Task: estimate the HSE06 ΔSCF on r2SCAN geometries result for an O atom (neighbours Ga at 1.86 Å (which has 4 O), In at 2.16 Å (5 O), Zn at 2.18 Å (4 O), In at 2.18 Å (4 O); 2.62 Å from the defect) at an O vacancy holding one H (charge +1; as H on metal; the missing O was bonded to 2 In and 1 Zn; nearest metals Zn at 1.9 Å, In at 2.1 Å, In at 2.3 Å, Ga at 3.2 Å and Ga at 3.3 Å) in amorphous phase of InGaZnO$_{4}$ (270 K/ps quench) (remark: not checked against measurements; a learned potential made the glass; without the cell's charged background, about 0.2 eV higher per unit of positive charge).
Answer: O 1s core-level binding energy shift relative to the O average in the defect-free film 0.38 eV

Q: What does LAK on r2SCAN geometries give for an In atom (neighbours O at 2.12, 2.14, 2.15, 2.32, 2.40 and 2.45 Å; nearest metal Zn at 2.94 Å; 4.39 Å from the defect) at an O vacancy (charge +1; the missing O was bonded to 3 In; nearest metals In at 2.0 Å, In at 2.1 Å, In at 2.9 Å, In at 3.2 Å and In at 3.7 Å) in amorphous In-Zn-O with In:Zn = 2:1 (remark: a learned potential made the glass; it may ionize in a larger cell; this form is never the stable one in HSE06)?
A: The s contribution to the local spin moment in the PAW sphere is 0.004 electrons, the on-site p spin magnetisation within the PAW radius is 0.001 electrons and the d component of the site-projected spin magnetisation (PAW sphere) is 0.000 electrons.

Q: What does rev-vdW-DF2 give for MoCl$_{5}$_ads on molybdenum (321) (remark: some starts fell apart, so it may be short-lived)?
A: The adsorption zero-point energy difference, adsorbed minus free state is 0.02 eV, the net Bader charge of the adsorbate is -1.78 e, the adsorption-induced work function shift Δφ for a surface area of 1.11 nm² per adsorbate is 0.78 eV and the wavenumber of the stiffest harmonic adsorbate mode is 313 1/cm.

Task: estimate the r²SCAN result for As on N's site in β-Si3N4 (P63/m) (on the N site with 3 Si neighbours at a mean 1.74 Å, net spin 1 μB at charge -3 and 0 μB at charge -4) (remark: it has rearranged away from the named sites; one charge is never the lowest (negative U); an unsure charge correction; such barriers missed their lab check, and real ones can be far lower).
Answer: classical thermal barrier for electron capture from the 1D configuration-coordinate model, starting charge state -3 0.03 eV and nonradiative electron capture barrier in the Marcus approximation, charge state -3 before capture 0.02 eV

Q: What does r2SCAN+rVV10 give for HCl-dosed hydroxylated m-HfO$_{2}$(001), 7.6 bridging OH/nm² before dosing and 0.9 HCl/nm² adsorbed (surface area of 1.05 nm² per cell) (remark: from a provisional projection)?
A: The mean Cl-Hf ICOHP for added chlorine bonded to 1 Hf is -3.30 eV and the mean Cl-Hf bond order (ICOBI) for added Cl bonded to 1 Hf is 0.50.

Q: What does LC-ωPBE-D3(BJ)/SMD//B3LYP-D4 with no outer waters give for the reaction [MnF(H$_{2}$O)$_{5}$]⁺ + F⁻ ⇌ [MnF$_{2}$(H$_{2}$O)$_{4}$] + H$_{2}$O in aqueous solution (remark: the same calculation in ωB97M-V/SMD missed its lab check; the method's mean absolute error on like measurements is 8.8 log units)?
A: The log10 K$_{assoc}$ at T = 25 °C is 9.9.

Q: What does r²SCAN give for H interstitial in amorphous In-Ga-Zn-O (In:Ga:Zn = 5:1:6) (in charge state -1, bonded as H–O(Zn)2 with O–Zn distances 1.94, 1.95 Å, next O 1.74 Å from H) (remark: a learned potential made the glass; this method's wavenumbers just missed their lab check)?
A: The harmonic O-H stretching frequency is 3449 1/cm, the r(O–H) is 0.976 angstrom and the net Bader charge of H is 0.61 e.

Task: estimate the r2SCAN ΔSCF on r2SCAN+rVV10 geometries result for an O atom (bonded to H and C, and to Al of the surface) of intact adsorbed EtOH on amorphous Al$_{2}$O$_{3}$ with 7.2 F atoms/nm² (adsorbed at an areal density of 0.90/nm²) (remark: its lab check passed, but had no case like this; one small patch, and a learned potential made the glass; the surface is metastable, as it has a lower form).
Answer: oxygen 1s ionisation energy referred to the adsorbate-free surface's vacuum level after calibration against a single measured line 541.07 eV, O 1s core-level shift with respect to the substrate line 3.35 eV, O 1s CLS in the initial-state approximation, relative to the substrate peak 2.25 eV and final-state component of the O 1s CLS (referenced to the substrate line) 1.10 eV

Task: estimate the RPBE//r2SCAN+rVV10 result for the etch step (*O)2SiF2 + H2O(g) + H2O(g) → (*O)SiF2(OH) + *OH + H2O(g) (H2O breaking the Si-O back bond, with a second H2O as the proton's relay; once the site has reacted with 1 HF) on a-SiO$_{2}$ (4.1 OH/nm²) (Si site with initial bond lengths Si-F 1.57, 1.58 Å and Si-O 1.60, 1.61 Å, breaking the 1.61 Å bond, 1.45 nm² cell) (remark: r2SCAN+rVV10 missed its lab check on barriers; one patch of a glass that a learned potential made; one site of one small amorphous model; the surface is metastable, as it has a lower form).
Answer: ΔE‡ relative to the adsorbed reactants 1.34 eV, saddle-point energy relative to the separated-reactant asymptote 0.62 eV and max(E$_{later}$ − E$_{earlier}$) over all pairs of states on the reaction pathway, desorption included 1.34 eV

Task: estimate the r²SCAN result for a S interstitial defect in copper (Fm-3m) (most stable position, S coordination: 6 Cu) (remark: rough, from a coarse k-mesh).
Answer: relaxation volume 24.2 Å3

Q: What does rev-vdW-DF2 give for CH$_{2}$C(CH)O_ads on ruthenium (10-11) (remark: this method missed its lab check)?
A: The energy of formation from CH$_{4}$(g), H$_{2}$O(g) and H$_{2}$(g) is 2.32 eV.

Task: estimate the ωB97M-V//ωB97X-D3(BJ) result for the gas-phase ion-pair formation e⁻ + AsHMe2 → AsHMe⁺ + CH3⁻ + e⁻ (remark: not checked against measurements).
Answer: thermochemical threshold at 0 K 11.07 eV

Q: What does r2SCAN ΔSCF on r2SCAN+rVV10 geometries give for a C atom (in C5H13AlO; bonded to H, O and 2 C) of reacted AlMe2(OiPr) (inserted into a surface Si-Si bond) on Si(100)-(2×1), with one H on each dimer atom (coverage 0.85 per nm²) (remark: its lab check passed, but had no case like this; other products may be lower; less sure, as electrons probably drifted into a level that the hole pulls down)?
A: The carbon 1s ionisation energy referred to the adsorbate-free surface's vacuum level after calibration against a single measured line is 291.82 eV.

Task: estimate the RPBE//rev-vdW-DF2 result for the reaction SiCl2N(CH3)2* → SiClN(CH3)2* + Cl* on Si/Ti-terminated C54-TiSi2(131) (axes a < b < c) (remark: a reactant or product has no intact minimum).
Answer: energy barrier for the surface reaction from the adsorbed initial state 0.04 eV

Q: What does r2SCAN+rVV10 give for bilayer H-MoTe$_{2}$ at 0° twist with one layer sliding from the AbA BcB to the AbA CaC configuration (ε$_{biaxial}$ = +4%, registry given bottom first, anions in caps) (remark: not checked against measurements)?
A: The lattice constant (fixed at the monolayer value under this strain) is 3.678 angstrom, the change in the electrostatic potential offset (upper vacuum plateau minus lower) is 140.8 mV, the reversible 2D polarisation P$_{⊥}$ (half the absolute change in perpendicular dipole moment per unit area) is 0.623 pC/m, the interlayer binding energy is 20.54 meV/Å^2, the activation energy for interlayer sliding is 22.85 meV per unit cell and the activation energy per unit area for layer sliding is 1.951 meV/Å^2.

Task: estimate the RPBE + defect scattering theory result for the Ru self-interstitial in ruthenium monosilicide (Pm-3m) (remark: not checked against measurements; a host atom left its site as it relaxed).
Answer: residual resistivity per atomic percent in the dilute limit 38.4 μΩ cm per at.%